DFT results

SG4 predicts that Cs3RbSc4S8 (space group R3m) (remark: doubtful: it includes the strain energy of another functional's geometry) has an enthalpy of mixing ΔH_mix from the R3m end members CsScS2 and RbScS2 of 3.028 meV/atom.